When H adsorbed on clean Pt(111), coverage 1.2 nm⁻² (cell area 0.80 nm²) is calculated with rev-vdW-DF2//r2SCAN+rVV10 (remark: r2SCAN+rVV10 missed its lab check on level shifts; r2SCAN+rVV10's magnetism here may be an artefact), the work function is 5.86 eV and the change in work function from the unmodified surface is -0.07 eV. We ran optB88-vdW//r2SCAN+rVV10 on the reaction O-H* + Ru(EtCp)(NC4H4) → O-Ru(EtCp)* + pyrrole (Ru(EtCp)(NC4H4) = (ethylcyclopentadienyl)(pyrrolyl)ruthenium) on hydroxylated monoclinic ZrO₂(1̄11) with 4.5 bridging OH nm⁻² (supercell area of 1.33 nm²) (remark: r2SCAN+rVV10 missed its lab check on barriers; a higher saddle may lie on the way; a lower path may exist) and found that its activation barrier (from the adsorbed state) is 1.53 eV and its transition-state energy (relative to the separated reactants) is -0.18 eV. We ran RPBE//rev-vdW-DF2 on the decomposition of CH₃NH₂* into CH₃NH* and H* over Ni/Si-terminated NiSi(010) (lattice constants ordered b < a < c) (remark: not checked against measurements) and found that its reaction energy (each species adsorbed separately) is -0.14 eV. We ran harmonic transition-state theory on rev-vdW-DF2 on the reaction CHCHN* → CCHN* + H* on Al/Ni-terminated NiAl(110) (remark: this method missed its lab check on barriers) and found that its log10 of the forward rate constant in s⁻¹ (200 °C) is 3.6, its log10 of the forward rate constant in s⁻¹ (300 °C) is 5.3, its log10 of the forward rate constant in s⁻¹ (400 °C) is 6.5 and its log10 of the backward rate constant in s⁻¹ (300 °C, per site at unit coverages) is 8.6. When polar Pca2₁ HfO₂ with cation-site Ta and anion-site N fractions of 3.12% and 1.56% respectively (zero external stress, random alloy modelled by one Hf₃₁TaO₆₃N SQS) is calculated with r2SCAN+rVV10 (remark: not checked against measurements), the lattice constant a is 5.230 Å, the lattice constant b is 5.013 Å and the lattice constant c is 5.043 Å. When the gas-phase reaction Al(C2H5)2Cl → Al(C2H5) + CH3CH2Cl is calculated with r2SCAN-D4//PBE0-D3(BJ) (remark: not checked against measurements), the reaction enthalpy at 298 K is 344.3 kJ/mol. We ran binary-encounter-Bethe (BEB) theory on Hartree-Fock orbitals with an ωB97M-V threshold on gaseous YOCl (name: chlorooxoyttrium) (remark: not checked against measurements; Hartree-Fock's electronic state may differ from DFT's) and found that its electron-impact ionization rate coefficient (Maxwellian electrons, kT = 2 eV) is 3.6e-16 m³/s, its electron-impact ionization rate coefficient (Maxwellian electrons, kT = 3 eV) is 2.8e-15 m³/s, its electron-impact ionization rate coefficient (Maxwellian electrons, kT = 5 eV) is 1.7e-14 m³/s and its electron-impact ionization rate coefficient (Maxwellian electrons, kT = 10 eV) is 7.7e-14 m³/s. We ran PW6B95-D3(BJ)//ωB97X-D3(BJ) on the product complex (PC) for the silylation TiF₄(g) + SiH₂Cl₂(g) → Ti(SiHCl₂)F₃(g) + HF(g) (calculated as a singlet) (remark: not checked against measurements) and found that its enthalpy at 298 K relative to the separated reactants is 153.5 kJ/mol. We ran PBEsol ΔSCF on r2SCAN+rVV10 geometries on a Cl atom (bonded to Al of the surface) of reacted GeCl4 (split into Cl3Ge (on Al and O) and Cl (on Al)) on bare (0001) surface of α-Al₂O₃ (0.73 nm⁻² coverage) (remark: its lab check passed, but had no case like this; other products may be lower) and found that its core-level Cl 2p3/2 binding energy (from the vacuum level of the adsorbate-free surface, calibrated to one measured line) is 202.94 eV. We ran HSE06 on r2SCAN geometries on a Ga atom (bonded to 4 O; 3.02 Å from the defect) at an O vacancy (charge +2; the missing O was bonded to 1 In, 2 Ga and 1 Zn; nearest metals Ga at 1.9 Å, Ga at 2.2 Å, Zn at 2.3 Å, In at 2.7 Å and Ga at 3.0 Å) in amorphous oxide with a metal composition of In:Ga:Zn = 2:3:1 (remark: such values missed their lab check; a learned potential made the glass; the sign means little, as η is near 1) and found that its quadrupole coupling C_Q of ⁷¹Ga is 15.7 MHz. When one vanadium atom on an unsupported 1H-WS₂ monolayer with a pair of sulfur vacancies stacked directly above one another in the two faces (at the saddle point for penetration through the sheet) is calculated with r2SCAN+rVV10, the deformation energy of the sheet is 4.39 eV. We ran HISS on V_O near the a-HfO₂/a-InGa₃Zn₂O₈ interface (0.2 angstroms inside the HfO₂ (amorphous) from interface 1) (remark: one site in one model; one charge is only metastable; includes a wider rearrangement of the stack; a lower structure may be missing; the same calculation in HSE06 missed its lab check) and found that its transition level above valence band of amorphous InGa3Zn2O8 (+2/0) is 4.52 eV. We ran r2SCAN+rVV10//rev-vdW-DF2 on the reaction Rh(EtCp)* → Rh(cyclo[C(CHCH3)CHCHCHCH])* + H* on Rh(211) (remark: the same calculation in rev-vdW-DF2 missed its lab check; the slab's lower magnetic state isn't used) and found that its activation barrier from the adsorbed reactant is 0.57 eV. When polar orthorhombic (Pca21) HfO2 with N on 3.12% of the anion sites and F on 3.12% of the anion sites (Hf₃₂O₆₀N₂F₂ periodic cell, no epitaxial constraint, relaxed lattice) is calculated with r2SCAN+rVV10, the effective coordination number of Hf is 6.8, the mean bond length of Hf is 2.134 Å, the effective coordination number of N is 4.0, the mean bond length of N is 2.117 Å, the effective coordination number of O is 3.4 and the mean bond length of O is 2.131 Å. When the gas-phase dissociation Te(NH2)(NEtMe)⁻ → Te(NEtMe) + NH2⁻ is calculated with ωB97M-V//ωB97X-D3(BJ) (remark: not checked against measurements), the dissociation energy at 0 K is 1.84 eV. We ran r2SCAN+rVV10 + SOC on Sn_Mo defect in a free-standing 2H-MoSe₂ monolayer (remark: such values missed their lab check) and found that its transition level above valence band (+1/0) is 0.08 eV, its transition level below conduction band (+1/0) is 1.39 eV, its transition level relative to the vacuum level (+1/0) is -5.40 eV, its transition level above valence band (0/-1) is 0.81 eV, its transition level below conduction band (0/-1) is 0.66 eV and its transition level relative to the vacuum level (0/-1) is -4.67 eV. When an O atom (neighbours Ga at 1.93 Å (which has 6 O), Ga at 1.95 Å (5 O), Ga at 1.96 Å (5 O), Ga at 2.04 Å (4 O); 4.39 Å from the defect) at an O vacancy holding one H (charge 0; as H on metal; the missing O was bonded to 3 Ga; nearest metals Ga at 1.8 Å, Ga at 2.0 Å, Ga at 2.6 Å, Ga at 2.7 Å and Ga at 3.0 Å) in am-Ga₂O₃ is calculated with r2SCAN (remark: not checked against measurements; a learned potential made the glass; it may ionize in a larger cell; this form is never the stable one in HSE06), the isotropic ¹⁷O hyperfine coupling is -73.0 MHz, the principal ¹⁷O hyperfine value (smallest in size) is -66.3 MHz, the principal ¹⁷O hyperfine value (middle in size) is -66.4 MHz and the principal ¹⁷O hyperfine value (largest in size) is -86.4 MHz. When atomic O adsorbed on β-Si3N4(0001) with 6.0 Cl and 6.0 NH per nm² (coverage 0.67 per nm², reacted: OCl (with Cl from the surface, on Si)) is calculated with rev-vdW-DF2//r2SCAN+rVV10 (remark: not checked against measurements; other products may be lower), the reactive adsorption energy from the gas (negative if exothermic) is -3.11 eV. When gaseous Rh2(C11H19N2)4 in the saturated vapor over solid Rh2(C11H19N2)4 (C11H19N2 has SMILES CC(C)(C)c1cc(C(C)(C)C)[n-]n1) (molecular crystal, SG C2/c, 2 f.u./primitive cell) is calculated with rev-vdW-DF2 (remark: this method missed its lab check on differences between like compounds; melting and decomposition are ignored; this method overstates metal-organics' vapor pressures, on average over tenfold; this functional's sublimation energies depend on the pseudopotentials), the mole fraction (at the temperature where the vapor pressure is 1 Torr) is 1. When a CuInP2S6-type monolayer of CuInP2S6 at the transition state of uniform polarization reversal (the polar form is taken with its dipole pointing up, doped by two symmetric gates, carriers at 300 K, atoms held fixed) is calculated with r2SCAN+rVV10 (remark: not checked against measurements), the electronic free energy relative to its polar form with 10×10¹³ holes per cm² is 57.19 meV per 10-atom cell, the electronic free energy relative to its polar form with 3×10¹³ holes per cm² is 180.63 meV per 10-atom cell, the electronic free energy relative to its polar form with 1×10¹³ holes per cm² is 223.47 meV per 10-atom cell, the electronic free energy relative to its polar form with no carriers is 246.04 meV per 10-atom cell, the electronic free energy relative to its polar form with 1×10¹³ electrons per cm² is 244.42 meV per 10-atom cell and the electronic free energy relative to its polar form with 3×10¹³ electrons per cm² is 239.15 meV per 10-atom cell. We ran LAK on r2SCAN geometries on an In atom (bonded to 4 O; to 5 O without the defect; 3.11 Å from the defect) at an O vacancy holding one H (charge +1; as H on metal; the missing O was bonded to 2 In, 1 Ga and 1 Zn; nearest metals Ga at 1.9 Å, Zn at 2.5 Å, In at 2.7 Å, In at 3.1 Å and In at 3.6 Å) in amorphous oxide with a metal composition of In:Ga:Zn = 3:2:1 (remark: such values missed their lab check, which had only other elements; a learned potential made the glass; the sign means little, as η is near 1) and found that its quadrupole coupling C_Q of ¹¹⁵In is 195 MHz. We ran LAK on r2SCAN geometries on an In atom (bonded to 5 O; to 6 O without the defect; 2.48 Å from the defect) at an O vacancy holding one H (charge -1; as H on metal; the missing O was bonded to 1 In, 2 Ga and 1 Zn; nearest metals Zn at 1.8 Å, Ga at 2.2 Å, Ga at 2.4 Å, In at 2.5 Å and Ga at 2.9 Å) in amorphous InGaZnO4 (remark: such values missed their lab check, which had only other elements; a learned potential made the glass; it may ionize in a larger cell; metals trap two of the electrons, and in HSE06 such forms are almost never as stable as charge +1; includes a lasting rearrangement of the glass) and found that its quadrupole coupling C_Q of ¹¹⁵In is 330 MHz. When the reaction Ta(NH3)F3* → Ta(NH2)(HF)F2* on N-terminated ε-TaN(10-11) is calculated with harmonic transition-state theory on rev-vdW-DF2 (remark: this method missed its lab check on barriers; the saddle has no imaginary mode on a rigid slab; a lower path, on which other bonds change too, may exist), the log10 of the forward rate constant in s⁻¹ (200 °C) is -7.0, the log10 of the forward rate constant in s⁻¹ (300 °C) is -3.5, the log10 of the forward rate constant in s⁻¹ (400 °C) is -1.0 and the log10 of the backward rate constant in s⁻¹ (300 °C) is 5.5. We ran detailed balance with unit sticking on rev-vdW-DF2 on adsorbed cyclo-CH₂CH₂CH₂CH₂CH₂CH₂CHCH on the (0001) surface of ruthenium (remark: this method missed its lab check on binding energies) and found that its log10 of the desorption rate constant in s⁻¹ (200 °C) is -2.1, its log10 of the desorption rate constant in s⁻¹ (300 °C) is 1.4 and its log10 of the desorption rate constant in s⁻¹ (400 °C) is 3.9.